Computed values

Within HSE06+D3, CaPbHg6Cl18 in C2 is found to have a net moment of 0.00 μB per atom.
LaNdThAl6 in P-3m1 was studied in r2SCAN (remark: 4f moments left out), where its net moment equals 0.00 μB per atom.
Ni9Cd2B9 in Cmcm was studied in r2SCAN, where its net moment equals 0.00 μB per atom.
Within r2SCAN+rVV10, Cs2ZnS2 in Ibam is found to have a net moment of 0.00 μB per atom.